DFT results

tetragonal BaWO₄(001) grown on sulvanite-type Cu₃VSe₄(100) | r2SCAN+rVV10 | minimum distance across the interface d_min: 2.03 Å
hexagonal ScB₂(101̄1) grown on cubic ZnS(110) | r2SCAN+rVV10 | minimum distance across the interface d_min: 1.94 Å | potential step due to the interface dipole: -0.806 eV
cubic TaN(100) grown on tetragonal CaO₂(001) | r2SCAN+rVV10 | minimum distance across the interface d_min: 1.74 Å | potential step due to the interface dipole: -2.02 eV
cubic ZrRu(110) grown on hexagonal GaN(112̄0), coincidence cell 2 | r2SCAN+rVV10 | minimum distance across the interface d_min: 2.11 Å | potential step due to the interface dipole: -0.0721 eV
P21/m ZrTe3(001) on F-43m AlSb(100) | r2SCAN+rVV10 | minimum distance across the interface d_min: 2.70 Å | potential step due to the interface dipole: -0.136 eV
orthorhombic Ir₂Si(001) grown on γ-Ca₂GeO₄(010) | r2SCAN+rVV10 | minimum distance across the interface d_min: 1.74 Å | potential step due to the interface dipole: 2.04 eV
Fm-3m Al(111) on Cm B4C(010) | r2SCAN+rVV10 | minimum distance across the interface d_min: 1.99 Å | potential step due to the interface dipole: 0.0119 eV
cubic V₃Si(111) grown on hexagonal GaN(0001)A | r2SCAN+rVV10 | minimum distance across the interface d_min: 1.88 Å | potential step due to the interface dipole: 0.367 eV
C2/m CuAl(001) on Fm-3m K2Te(110), fit 2 | r2SCAN+rVV10 | minimum distance across the interface d_min: 2.62 Å | potential step due to the interface dipole: 1.65 eV
Pm-3m FeCo(110) on Amm2 BaTiO3(010) | r2SCAN+rVV10 | minimum distance across the interface d_min: 2.06 Å | potential step due to the interface dipole: 1.42 eV
Im-3m Fe(111) on F-43m BAs(111)A, fit 3 | r2SCAN+rVV10 | minimum distance across the interface d_min: 1.96 Å | potential step due to the interface dipole: 0.0339 eV
cubic CaS(100) grown on cubic CoAl₂O₄(100) | r2SCAN+rVV10 | minimum distance across the interface d_min: 2.16 Å | potential step due to the interface dipole: -2.06 eV